r²SCAN+rVV10 gives Pt3S4 in No. 166 a density of 9.52 g/cm³, an energy above competing phases of 110 meV/atom, a cohesive energy of 4.76 eV/atom and a states at Fermi level of 0.29 per eV per atom.
DFT-r2SCAN gives the (102) face of AlAuNi2 in No. 123 (no spin) a work function of 4.97 eV.
HSE06+D3 gives GaMg2CuTe4 in No. 121 a theoretical least direct gap of 2.11 eV, a theoretical band gap with spin-orbit coupling of 1.79 eV, a density of 4.94 g/cm³ and an energy above competing phases of 66 meV/atom.
DFT-r2SCAN gives In2Pt3Ba in No. 191 a shear modulus of 50 GPa and a Young's modulus of 129 GPa.